[DFT (r2SCAN)] AgCO3 in No. 15: hole mass 12° off the bc-plane normal = 0.66 m₀, effective mass of holes in the b direction = 3.3 m₀, m* of holes at 12° from the c-axis = 9.8 m₀
[r2SCAN+rVV10] GeAs in No. 166: As NQCC (absolute value) = 76.7 MHz, max. NQR freq. (As) = 38.4 MHz
[DFT (r2SCAN)] CaBi2NpO8 in No. 65: E_form = -2.11 eV per atom
[DFT (r2SCAN)] La3Mg3Ir2Pt in P-62m: unscreened free-carrier plasma energy ħω_p = 2.65 eV, smallest eigenvalue of the unscreened plasma frequency tensor = 2.23 eV, lowest plasmon excitation energy = 11.89 eV, −ε_1/ε_2 at 633 nm = 0.10, solar absorptance α_s (opaque) = 40 %, luminous transmittance T_lum for a 10 nm thin film = 25 %
[DFT (r2SCAN)] TiVMn2As4 in No. 10: magnetic moment = 1.20 Bohr magnetons per atom
[DFT (r2SCAN)] V2CrRu3 in No. 65: nearest-neighbour V–Ru distance = 2.54 Å, nearest-neighbour Cr–Ru distance = 2.60 Å
[r2SCAN+rVV10 shifted to the HSE06 gap] Ruddlesden-Popper Ba3Zr2S7 in No. 136: n_⊥c (λ = 589 nm) = 3.01, n (E ∥ c, λ = 589 nm) = 2.96
[r2SCAN+rVV10] BaSrPb2I8 in No. 10: calculated direct gap E_g^dir = 3.04 eV, calculated band-gap energy (incl. SOC) = 2.26 eV
[r2SCAN+rVV10] RbEu2I5 in P21/c: VB1–VB2 splitting in the spin channel of the VBM = 0.00 eV, energy separation between the spin-up and spin-down valence-band maxima = 2.44 eV
[r2SCAN+U] KMo5O13 in No. 4: Bader partial charge averaged over K sites = 0.90 e, Bader partial charge averaged over Mo sites = 2.68 e, Bader partial charge averaged over O sites = -1.10 e
[r2SCAN+rVV10] NdHoGeCl2 in No. 156: m* of holes parallel to the (001) plane = 0.70 m₀, effective mass of holes in the c direction = 12 m₀
[r2SCAN+rVV10 shifted to the HSE06 gap] Cs4ZrO4 in No. 14: n (λ = 589 nm, E at 19° to a) = 1.81, refractive index n along [010] at λ = 589 nm = 1.83, n (λ = 589 nm, E at 42° to c) = 1.83
[DFT (r2SCAN)] Cu3Au-type HfPt3: optical absorption per unit volume of a small spherical particle in water between 400 and 700 nm = 6.8 μm²/μm³, optical absorption per unit volume of a small spherical particle in water between 700 and 1350 nm = 1.1 μm²/μm³
[DFT (r2SCAN)] SrMgGa in No. 12: elastic stiffness C44 = 34.8 GPa, elastic stiffness C55 = 18.2 GPa, elastic stiffness C66 = 25.0 GPa, elastic stiffness C15 = -8.3 GPa, elastic stiffness C25 = 7.8 GPa, elastic stiffness C35 = -11.7 GPa
[DFT (r2SCAN)] Sc3Pd12Cu in No. 123: λ at the reflectance dip = 740 nm, reflectance at the dip = 45 %
[r2SCAN+U] SrAmVO4 in No. 107: imaginary part of the interband dielectric function at 0.5 eV = 29, imaginary part of the interband dielectric function at 0.75 eV = 9.0, imaginary part of the interband dielectric function at 1 eV = 6.5, imaginary part of the interband dielectric function at 1.25 eV = 2.7, imaginary part of the interband dielectric function at 1.5 eV = 1.1, imaginary part of the interband dielectric function at 2 eV = 0.20